Computed values

* Ir2PaBa (space group Pmmn, #59): DFT (r2SCAN) crystal density 12.13 g cm⁻³, energy relative to competing phases 62 meV atom⁻¹, cohesion energy 6.31 eV per atom, total DOS at the Fermi energy 0.88 per eV per atom